Calculated properties

* TiNb7 (I4/mmm), (100) face, slab thickness = 4.6 Å: HSEsol (remark: doubtful) density of electronic states g(E) within roughly 0.2 eV on either side of the Fermi level 0.969 states/eV per atom
* Cs3VO2S2 (Imm2), (100) face, slab thickness = 13.0 Å: r²SCAN ionization potential 4.26 eV
* YZn4In (Cmmm): r²SCAN density of electronic states g(E) within roughly 0.4 eV on either side of the Fermi level 0.358 states/eV per atom
* Ti2Ru3RhAl2 (Pmm2), neutral Rh monovacancy, 32-atom simulation cell: r²SCAN density of electronic states g(E) within roughly 0.4 eV on either side of the Fermi level 0.334 states/eV per atom